DFT-r2SCAN run on Be2ScSi2Ti [P-3m1] finished: calculated VBM–CBM gap = 0.00 eV
DFT-HSE06 run on Ca2MoN4Sr [Pbca] finished: calculated E_g^dir = 3.45 eV, calculated SOC-corrected band gap = 3.44 eV
DFT-r2SCAN run on La3Rh4Ga4 [I-43m] finished: modulus of rigidity = 34.2 GPa, Young's modulus = 93.1 GPa, Poisson's ratio σ = 0.36, ρ = 8.07 g/cm3, B = 113 GPa, universal anisotropy factor A_U = 0.01
DFT-r2SCAN run on Ba2N3P [P-1] finished: effective hole mass along a direction 19 degrees from the crystallographic b axis = 1.6 m0, hole effective mass at 25° from the normal to the ab plane = 1.7 m0, hole effective mass m_h* at 27° from [100] = 4.7 m0
r2SCAN+rVV10 run on SbS24I3 [R3m], 121Sb Mössbauer spectrum finished: δ_IS (Sb, rel. to InSb) = -5.68 mm/s, Sb quadrupole coupling constant = 7.54 mm/s, V_zz at the Sb nucleus = -17.2 ×10²¹ V/m², asymmetry parameter of the electric field gradient at Sb = 0.00
r2SCAN+rVV10 run on SeSn [I4mm] finished: average atomic basin volume of tin from Bader analysis = 23.7 Å³, average atomic basin volume of selenium from Bader analysis = 30.1 Å³
DFT-HSE06 run on Cl8H2IrK [P-1] finished: calculated E_g^dir = 1.18 eV
DFT-r2SCAN run on Ag2O5Se [Pnnm] finished: ΔE_hull = 95 meV per atom, cohesive energy = 3.19 eV per atom, ρ = 4.58 g/cm3
DFT-r2SCAN run on Ag2AuGa2 [C2/c] finished: real part ε_1 of the complex permittivity for 633 nm light = -16, imaginary permittivity ε″ at 633 nm = 26
DFT-r2SCAN run on AgAl5La6 [Cmmm] finished: ρ = 5.32 g/cm3
DFT-r2SCAN run on Cu2InSSe2 [Cc] finished: V_zz at the In nucleus = -3.67 ×10²¹ V/m², asymmetry parameter of the electric field gradient at In = 0.95, unsigned quadrupole coupling constant (QCC) of In = 68.5 MHz, frequency of the uppermost In NQR line = 10.5 MHz, V_zz at the S nucleus = -4.93 ×10²¹ V/m², asymmetry parameter of the electric field gradient at S = 0.64
DFT-r2SCAN run on Sc8AsSe3S4 [R-3m] finished: volume per atom = 19.0 Å^3/atom
DFT-r2SCAN run on AlCa5In4 [P4/mmm] finished: bulk modulus B_0 = 38 GPa
DFT-r2SCAN run on IrRhZr4 [I422] finished: total DOS at the Fermi energy calculated with SOC = 1.14 per eV per atom, cohesion energy calculated with SO coupling = 6.33 eV per atom
r2SCAN+rVV10 run on C15H14BrMnN2O3S [P-1] finished: energy separation ΔE to the next valence band = 0.03 eV
DFT-r2SCAN run on IrMgSc [P-62m] finished: real part ε_1 of the complex permittivity for 633 nm light = -2.7, imaginary permittivity ε″ at 633 nm = 23